{"compound": "rs-GaN with 25 cation% Ca and 25 cation% Hf", "system": "stress-free, one quasi-random Ga24Ca12Hf12N48 cell", "method": "r²SCAN", "remark": "not checked against measurements", "a lattice parameter [angstrom]": 4.565}
{"compound": "magnesium- and tantalum-codoped wurtzite AlN, with 4.17% and 2.08% of cation sites occupied, respectively", "system": "stress-free, one quasi-random Al45Mg2TaN48 cell", "method": "HSE06", "remark": "not checked against measurements", "a lattice parameter [angstrom]": 3.124, "c [angstrom]": 4.981}
{"compound": "sphalerite-type AlN with Zn and Ta occupying 8.33% and 4.17% of the cation sublattice, respectively", "system": "stress-free, one quasi-random Al42Zn4Ta2N48 cell", "method": "PBEsol", "remark": "not checked against measurements", "a lattice parameter [angstrom]": 4.413}
{"compound": "Ce-doped polar orthorhombic Hf0.5Zr0.5O2 (Pca2₁) with Ce on 12.5% of cation sites", "system": "(111) film at +2% biaxial strain, one quasi-random Hf14Zr14Ce4O64 cell", "method": "r²SCAN", "remark": "not checked against measurements", "a lattice parameter [angstrom]": 5.351, "cell length b [angstrom]": 5.150, "c [angstrom]": 5.172}